DFT results

We ran rVV10 on tetragonal pentaerythritol (C₅H₁₂O₄) and found that its effective mass of electrons is 0.84 m₀.
We ran PBEsol on SrCu2O2 (space group I41/amd) (+1% biaxial strain in the (001) plane) and found that its effective mass of electrons is 0.39 m₀.
When SOI₂ (space group P2₁/m, no. 11) is calculated with AK13 (remark: doubtful), the effective mass of electrons is 2.00 m₀.
When Zn₂HfZrN₄ (space group P2/m, no. 10) is calculated with TASK (remark: doubtful), the effective mass of electrons is 0.56 m₀.
When C₂Cl₄N₃P (space group Cmcm, no. 63) is calculated with LDA (remark: doubtful), the effective mass of electrons is 5.04 m₀.
We ran HSE06+D3(BJ) on Ga₂SSeTe (space group Pm, no. 6) (remark: doubtful) and found that its effective mass of electrons is 0.35 m₀.
When Na2LiSbS4 (space group I-4) is calculated with r2SCAN (remark: doubtful: it relaxed to a cell whose proportions differ from the given one's by over 8%), the effective mass of electrons is 1.16 m₀.
When BiIrF₆ (space group R-3, no. 148) is calculated with r2SCAN, the effective mass of electrons is 0.89 m₀.
We ran WC on NaLuTe₂ (space group R-3m, no. 166) and found that its effective mass of electrons is 0.43 m₀.
When Ag₂InAsS₄ (space group Aem2, no. 39) is calculated with PBEsol (remark: doubtful), the effective mass of electrons is 0.46 m₀.
We ran optB88-vdW on K₂LaYO₄ (space group P2/m, no. 10) (remark: doubtful) and found that its effective mass of electrons is 0.74 m₀.
We ran HSE06+D3(BJ) on Te2SbAsCl2 (space group Cm) and found that its effective mass of electrons is 0.22 m₀.